Computed values

## Ti4NbCo3 (P4/mmm, tetragonal)
r²SCAN results
spin polarisation near the Fermi level: 27.33 %
largest spin moment on one atom: 1.410 μB

## MnCuZn6 (P4/mmm), +2% biaxial strain in the (001) plane
r²SCAN results
remark: doubtful
spin polarisation near the Fermi level: -28.79 %
energy relative to the unstrained cell: 3.138 meV/atom

## SrGdO4 (Cm, monoclinic)
GGA-PBEsol results
spin polarisation near the Fermi level: 99.07 %
shear modulus (Hill average): 29.10 GPa
Young's modulus (Hill average): 77.59 GPa
largest spin moment on one atom: 6.770 μB
Poisson's ratio (Hill average): 0.333
longitudinal speed of sound in a polycrystal: 4.472 km/s

## cubic perovskite barium ruthenate
LDA (VWN) results
spin polarisation near the Fermi level: 2.34 %